Q: What does r²SCAN+rVV10 with independent particles and HSE06's gap give for ordered In0.5Ga0.5S (space group R3m, rhombohedral)?
A: The electronic permittivity by independent particles is 6.42, the spread of the onset of absorption between polarisations is 1.12 eV, the limiting solar efficiency of a film 500 nm thick is 20.1 % and the absorption coefficient at 589 nm is 1.35 per μm.

Q: What does HSE06, on the structure from r²SCAN, of the electrons alone give for RbB2F7 (space group P1, triclinic)?
A: The refractive index in HSE06 is 1.311 and the birefringence in HSE06 is 0.012.

Q: What does r²SCAN+rVV10 give for Na2PtS2 (space group Immm, orthorhombic)?
A: The static dielectric constant is 11.9.

Task: estimate the HSE06 result for cubic double perovskite Pb2MgWO6.
Answer: electronic permittivity 5.55, lowest optical vibration at Γ -122 cm⁻¹ and highest vibration at Γ, with the longitudinal shift 867 cm⁻¹